Cs4Rb2PAs (P-6m2) | PET-OMAD-S (machine-learned potential) | isotropic shear modulus μ (Hill approximation) 5.17 GPa | aggregate Young's modulus Y (VRH) 13.41 GPa | c11 18.16 GPa | c12 10.35 GPa | c13 4.45 GPa | c33 23.88 GPa
MgCu2SiS2Te2 (C2, #5) | GGA-PBEsol | formation energy from the elements -0.46 eV atom⁻¹
Ca2HgNP (P4/mmm, #123) | rVV10 | cell volume per atom 20.6 Å3/atom
YPd4CuGa2 (P4/mmm, #123) | MS0 | density of states N(E) averaged over approximately EF ± 0.2 eV 0.509 states/eV per atom
PbGe3Si (Imm2, #44), ε_[010] = -1.5%, uniaxial | r²SCAN (remark: without LO-TO splitting) | highest optical phonon frequency at Γ 419 cm^-1
Ag2Pd3Zn (P4/mmm, #123) | r²SCAN | formation energy from the elements -0.28 eV atom⁻¹
W3Si2 (P4/mbm, #127) | PET-MAD-S 1.6 (machine-learned potential) | formation energy from the elements 0.03 eV atom⁻¹
Mg4N2BrI (R-3m, #166) | DFT-LDA | calculated VBM–CBM gap 0.32 eV
Hg3ZnSeTe3 (Pmm2, #25), (001) biaxial strain, ε∥ = +2.4%, ε⊥ = 0 | r2SCAN+D4 | energy difference ΔE with respect to the unstrained lattice 10.58 meV per atom | avg. in-plane stress (+ = tension) 2.100 GPa
BSi2P (I-42d, #122), pressure: 2 GPa | r²SCAN (remark: without LO-TO splitting) | highest optical phonon frequency at Γ 779 cm^-1
SrRhGa (P4/nmm, #129) | MACE-MPA-0 (machine-learned potential) | isotropic shear modulus μ (Hill approximation) 21.64 GPa | aggregate Young's modulus Y (VRH) 52.30 GPa | c11 78.03 GPa | c12 22.45 GPa | c13 16.60 GPa | c33 30.94 GPa
TiZr2S3Se3 (P3m1) | GLLB-SC | electron band mass 0.93 m_0
Hf5AlN4 (I4/m), at 6 GPa | GGA-PBEsol (remark: without LO-TO splitting) | highest optical phonon frequency at Γ 576 cm^-1
TiMo7 (P4/mmm), -3% biaxial strain in the (001) plane, other dimensions held | HISS (remark: doubtful: the k-mesh, or the interpolation on it, may be too coarse) | density of states N(E) averaged over approximately EF ± 0.2 eV 0.407 states/eV per atom
Zn2Cd2SeTe3 (Amm2, #38) | HISS+SOC | ω_max(Γ) of the simulation cell 185.6 cm^-1
LaTi2Ga2 (I4/mmm), on the lattice of LaSc2Ga2 | r²SCAN | density of states N(E) averaged over approximately EF ± 0.2 eV 0.909 states/eV per atom | electron spin polarization in an energy window around EF 10.73 % | largest single-site spin moment (m_max) 1.040 μ_B | directionally averaged bare plasma frequency 3.273 eV | ωp (basal plane) 2.910 eV | intraband plasma energy for polarisation parallel to the c axis 3.899 eV